{"formula": "Sr3Fe2O4Cl2", "sg": "I4/mmm, no. 139", "xc": "r2SCAN+U shifted to the HSE06 gap", "refractive index perpendicular to the c axis at 589 nm": 2.02, "refractive index for 589 nm light polarised parallel to the c-axis": 2.17}
{"formula": "Rb2DyHoTe4", "sg": "P2/m, no. 10", "xc": "r2SCAN+rVV10 shifted to the HSE06 gap", "n(589 nm, E ⊥ ab)": 2.58, "refractive index along the a axis at 589 nm": 2.86, "b-axis refractive index at 589 nm": 2.86}
{"formula": "Sr3In2F12", "sg": "P4/mbm", "xc": "r2SCAN shifted to the HSE06 gap", "refractive index perpendicular to the c axis at 589 nm": 1.53, "refractive index for 589 nm light polarised parallel to the c-axis": 1.54}
{"formula": "Ba2Sr(BO3)2", "sg": "C2/m, no. 12", "xc": "r2SCAN shifted to the HSE06 gap", "589 nm refractive index for polarization 14° off the c-axis": 1.73, "b-axis refractive index at 589 nm": 1.78, "refractive index at 589 nm in a direction 16° from the a axis": 1.80}
{"formula": "Ca2ScWO6", "sg": "P2_1/c, no. 14", "xc": "r2SCAN+U shifted to the HSE06 gap", "n(589 nm, E ⊥ ab)": 1.66, "b-axis refractive index at 589 nm": 1.92, "refractive index along the a axis at 589 nm": 1.98}
{"formula": "Sr3Cr2O8", "sg": "P-1", "xc": "r2SCAN+U shifted to the HSE06 gap", "589 nm refractive index for polarization 44° off the c-axis": 2.15, "refractive index at 589 nm in a direction 29° from the a axis": 2.20, "n(589 nm) at 19° from the b axis": 2.24}
{"formula": "C6H8N2OS", "sg": "P2_1/c, no. 14", "xc": "r2SCAN+rVV10 shifted to the HSE06 gap", "589 nm refractive index for polarization 51° off the c-axis": 1.66, "b-axis refractive index at 589 nm": 1.77, "refractive index at 589 nm in a direction 32° from the a axis": 1.92}
{"formula": "Ag2MgP2S6", "sg": "C2/c, no. 15", "xc": "r2SCAN shifted to the HSE06 gap", "n(589 nm, E ⊥ ab)": 2.25, "b-axis refractive index at 589 nm": 2.62, "refractive index along the a axis at 589 nm": 2.63}
{"formula": "Cs2TeO4", "sg": "Pnma", "xc": "r2SCAN shifted to the HSE06 gap", "refractive index along the a axis at 589 nm": 1.71, "b-axis refractive index at 589 nm": 1.69, "refractive index for 589 nm light polarised parallel to the c-axis": 1.69}
{"formula": "Cs2CeBi2S6", "sg": "C2/m, no. 12", "xc": "r2SCAN+rVV10 shifted to the HSE06 gap", "n(589 nm, E ⊥ ab)": 2.39, "refractive index along the a axis at 589 nm": 2.80, "b-axis refractive index at 589 nm": 2.82}
{"formula": "Ba3EuBr4F4", "sg": "P4mm, no. 99", "xc": "r2SCAN+rVV10 shifted to the HSE06 gap", "refractive index perpendicular to the c axis at 589 nm": 1.76, "refractive index for 589 nm light polarised parallel to the c-axis": 1.75}
{"formula": "C8H20N6O4S2", "sg": "P-1, no. 2", "xc": "r2SCAN+rVV10 shifted to the HSE06 gap", "refractive index at 589 nm in a direction 49° from the a axis": 1.62, "refractive index at 589 nm in a direction 41° from the a axis": 1.68, "n(589 nm) at 32° from the b axis": 1.91}
{"formula": "MgCd7O8", "sg": "P3m1, no. 156", "xc": "r2SCAN shifted to the HSE06 gap", "refractive index perpendicular to the c axis at 589 nm": 2.17, "refractive index for 589 nm light polarised parallel to the c-axis": 2.30}
{"formula": "TlAg2CrF8", "sg": "P2/m, no. 10", "xc": "r2SCAN+U shifted to the HSE06 gap", "refractive index at 589 nm in a direction 43° from the a axis": 1.71, "b-axis refractive index at 589 nm": 1.84, "589 nm refractive index for polarization 45° off the c-axis": 2.05}
{"formula": "RbInI3", "sg": "P-1, no. 2", "xc": "r2SCAN+rVV10 shifted to the HSE06 gap", "n(589 nm) at 16° from the b axis": 2.07, "589 nm refractive index for polarization 36° off the c-axis": 2.10, "589 nm refractive index for polarization 54° off the c-axis": 2.16}
{"formula": "SbS2", "sg": "C2/m, no. 12", "xc": "r2SCAN+rVV10 shifted to the HSE06 gap", "refractive index (589 nm, nearly ⊥ ab plane)": 3.52, "b-axis refractive index at 589 nm": 3.95, "refractive index at 589 nm in a direction 5° from the a axis": 4.42}
{"formula": "C8H9NO3", "sg": "P-1", "xc": "r2SCAN+rVV10 shifted to the HSE06 gap", "n(589 nm) at 52° from the b axis": 1.53, "n(589 nm) at 42° from the b axis": 1.91, "refractive index at 589 nm in a direction 32° from the a axis": 2.10}
{"formula": "Ba3PaPu2O9", "sg": "C2/m", "xc": "r2SCAN shifted to the HSE06 gap", "refractive index at 589 nm in a direction 45° from the a axis": 2.78, "589 nm refractive index for polarization 45° off the c-axis": 2.27, "b-axis refractive index at 589 nm": 2.30}
{"formula": "CrTiVSe4", "sg": "Cm, no. 8", "xc": "r2SCAN shifted to the HSE06 gap", "b-axis refractive index at 589 nm": 2.32, "refractive index at 589 nm in a direction 8° from the a axis": 3.91, "refractive index (589 nm, nearly ⊥ ab plane)": 4.27}
{"formula": "Tl3Ho2TmSe6", "sg": "C2/m, no. 12", "xc": "r2SCAN+rVV10 shifted to the HSE06 gap", "refractive index along the a axis at 589 nm": 2.94, "b-axis refractive index at 589 nm": 2.94, "n(589 nm, E ⊥ ab)": 3.08}
{"formula": "Cs3AuSi4", "sg": "Pmmn, no. 59", "xc": "r2SCAN shifted to the HSE06 gap", "refractive index along the a axis at 589 nm": 2.86, "b-axis refractive index at 589 nm": 2.94, "refractive index for 589 nm light polarised parallel to the c-axis": 3.70}
{"formula": "SrCu2S2", "sg": "Fddd", "xc": "r2SCAN shifted to the HSE06 gap", "refractive index along the a axis at 589 nm": 2.93, "b-axis refractive index at 589 nm": 2.84, "refractive index for 589 nm light polarised parallel to the c-axis": 3.03}
{"formula": "Cs3Bi2F9", "sg": "P321, no. 150", "xc": "r2SCAN shifted to the HSE06 gap + spin-orbit coupling", "refractive index perpendicular to the c axis at 589 nm": 1.58, "refractive index for 589 nm light polarised parallel to the c-axis": 1.56}
{"formula": "Ba3Mn2Ge4O14", "sg": "C2, no. 5", "xc": "r2SCAN+U shifted to the HSE06 gap", "principal refractive index at 589 nm (axis close to the bc-plane normal)": 1.83, "b-axis refractive index at 589 nm": 1.85, "589 nm refractive index for polarization 4° off the c-axis": 1.93}
{"formula": "ZrV(PO4)2", "sg": "C2/m", "xc": "r2SCAN+U shifted to the HSE06 gap", "b-axis refractive index at 589 nm": 1.79, "refractive index at 589 nm normal to the bc plane": 1.85, "refractive index for 589 nm light polarised parallel to the c-axis": 2.02}
{"formula": "CsNa2Cl3·2H2O", "sg": "C2/c, no. 15", "xc": "r2SCAN shifted to the HSE06 gap", "589 nm refractive index for polarization 5° off the c-axis": 1.57, "b-axis refractive index at 589 nm": 1.59, "principal refractive index at 589 nm (axis close to the bc-plane normal)": 1.60}
{"formula": "AgGaCr2O8", "sg": "P-3, no. 147", "xc": "r2SCAN shifted to the HSE06 gap", "refractive index perpendicular to the c axis at 589 nm": 2.32, "refractive index for 589 nm light polarised parallel to the c-axis": 2.25}
{"formula": "C12H8Cl6O2", "sg": "P-1", "xc": "r2SCAN+rVV10 shifted to the HSE06 gap", "refractive index at 589 nm in a direction 54° from the a axis": 1.68, "589 nm refractive index for polarization 30° off the c-axis": 1.76, "n(589 nm) at 38° from the b axis": 1.88}
{"formula": "C4H6CuN8", "sg": "P2_1/c, no. 14", "xc": "r2SCAN+rVV10 shifted to the HSE06 gap", "refractive index at 589 nm in a direction 32° from the a axis": 1.52, "589 nm refractive index for polarization 52° off the c-axis": 1.65, "b-axis refractive index at 589 nm": 2.01}
{"formula": "Na2MnTi2Se6", "sg": "C2/m, no. 12", "xc": "r2SCAN shifted to the HSE06 gap", "b-axis refractive index at 589 nm": 2.79, "refractive index at 589 nm in a direction 8° from the a axis": 2.82, "refractive index (589 nm, nearly ⊥ ab plane)": 2.92}
{"formula": "BaCu2F8", "sg": "I422, no. 97", "xc": "r2SCAN shifted to the HSE06 gap", "refractive index perpendicular to the c axis at 589 nm": 1.55, "refractive index for 589 nm light polarised parallel to the c-axis": 1.70}
{"formula": "LaMgInSe3", "sg": "Cmcm, no. 63", "xc": "r2SCAN+rVV10 shifted to the HSE06 gap", "refractive index along the a axis at 589 nm": 3.00, "b-axis refractive index at 589 nm": 2.93, "refractive index for 589 nm light polarised parallel to the c-axis": 2.81}